{"compound": "Sr2GaGeP", "space_group": "P21/m", "method": "r2SCAN+rVV10", "field gradient Vzz (Ga) [×10²¹ V/m²]": 13.6, "field gradient's asymmetry (Ga)": 0.29, "quadrupole coupling size (Ga) [MHz]": 56.1, "highest NQR line (Ga) [MHz]": 28.4, "field gradient Vzz (Ge) [×10²¹ V/m²]": -3.10, "field gradient's asymmetry (Ge)": 0.97}
{"compound": "IO₆RbTi", "space_group": "No. 149", "method": "r²SCAN", "field gradient Vzz (Rb) [×10²¹ V/m²]": -5.88, "field gradient's asymmetry (Rb)": 0.00, "quadrupole coupling size (Rb) [MHz]": 19.0, "highest NQR line (Rb) [MHz]": 9.50, "field gradient Vzz (Ti) [×10²¹ V/m²]": 2.00, "field gradient's asymmetry (Ti)": 0.00}
{"compound": "In₅Ni₂Sc₄", "space_group": "No. 10", "method": "r²SCAN", "field gradient Vzz (Ni) [×10²¹ V/m²]": 5.73, "field gradient's asymmetry (Ni)": 0.51, "quadrupole coupling size (Ni) [MHz]": 22.5, "highest NQR line (Ni) [MHz]": 11.7}
{"compound": "AgGe₄La₂Ni₃", "space_group": "No. 115", "method": "r²SCAN", "field gradient Vzz (La) [×10²¹ V/m²]": 3.79, "field gradient's asymmetry (La)": 0.35, "quadrupole coupling size (La) [MHz]": 18.9, "highest NQR line (La) [MHz]": 4.00, "field gradient Vzz (Ag) [×10²¹ V/m²]": -0.22, "field gradient's asymmetry (Ag)": 0.00}